compound & space group & case & method & result \\
\hline
CTe$_2$ (carbon ditelluride) & P4$_2$/mnm, #136 & at 4 GPa & MN12-SX & computed minimum vertical band gap 1.472 eV \\
InAl$_3$As$_3$Sb & Amm2, #38 & - & hybrid DFT (HSE06) & computed minimum vertical band gap 1.274 eV; directionally averaged hole effective mass (harmonic mean) 0.213 m_0 \\